columbite-type nickel(II) metavanadate by r²SCAN+U (remark: the magnetic order is undecided) -> largest atom-resolved magnetic moment 1.67 μB, volume magnetization μ_0M 0.26 T, energy gain of the FM state over the most stable alternative spin configuration 0.2 meV per magnetic atom
LuS2 in No. 12, (001) face by r²SCAN+rVV10 -> E_vac − E_VBM 6.32 eV
sulvanite-type Cu3TaSe4 in P-43m by HSE06 hybrid DFT -> net magnetic moment μ 0.00 Bohr magnetons per atom
Ni2Mn2Cr2O9 in P-3c1 by r²SCAN+U -> net magnetic moment μ 0.00 Bohr magnetons per atom
cubic trilithium nitride by r2SCAN meta-GGA -> calculated E_g (direct) 5.03 eV
Hg3Cd3In in I4mm by r2SCAN meta-GGA -> mass density 10.55 g/cm3, energy relative to competing phases 23 meV atom⁻¹, N(E_F) 0.32 per eV per atom
Pr2Co3Al9 in No. 63 by r2SCAN meta-GGA -> Fermi velocity v_F 2.94 10⁵ m/s
Hf18Rh2Bi7 in No. 189 by r2SCAN meta-GGA -> mass density 13.52 g/cm3, energy relative to competing phases 25 meV atom⁻¹, E_coh 5.58 eV per atom, N(E_F) 0.41 per eV per atom